First-principles data

PBE gives Sn2SSe [#166] a mass density of 5.480 g cm⁻³, a mean NN distance of 2.958 Å, a lattice constant a of 4.213 Å, a c of 20.61 Å and an average nearest-neighbor distance at the 6-coordinate Sn site of 2.978 Å.
PBEsol predicts that NaTi2CP [#99] has a volume per atom of 18.7 A^3/atom.
r2SCAN predicts that PtPdTe4 [#14] (uniaxially strained by -1.2% along [001]) has a volume per atom of 24.5 A^3/atom.
LAK gives Pd2PtNi5 [#123] a magnetic moment of 0.69 μ_B/atom.